Simulation summary

Within r²SCAN, Mg on Ga's site near the interface of Al2O3 on Al0.25Ga0.75N(0001) (3.5 Å into the Al0.25Ga0.75N from interface 1, the Ga face, (0001), of Al0.25Ga0.75N against Al2O3) (remark: one site in one model; the same calculation in HSE06 missed its lab check) is found to have an E(0/-1) − EV, with EV of Al0.25Ga0.75N of 0.12 eV.
an N vacancy with added H near the interface of Si3N4 on the polar faces of Al0.25Ga0.75N (interface 2, Al0.25Ga0.75N (000-1) (N face)/amorphous Si3N4, d = 1.4 Å into the Si3N4) was studied in HISS (remark: one site in one model; the passivant doesn't stay bonded at the defect; its depth differs with its charge; the same calculation in HSE06 missed its lab check), where its E(+2/0) − EV, with EV of Al0.25Ga0.75N equals 3.34 eV.
Within TASK, interstitial oxygen near the interfaces of SiO2 with the two polar faces of Al0.25Ga0.75N (5.1 Å into the Al0.25Ga0.75N from interface 2, the N face, (000-1), of Al0.25Ga0.75N against SiO2, bonded to 2 Al + 2 Ga at charge +2, bonded to 3 Al at charge -2) (remark: one site in one model; a metastable level in HSE06; the same calculation in HSE06 missed its lab check) is found to have an E(0/-1) − EV, with EV of Al0.25Ga0.75N of 2.72 eV.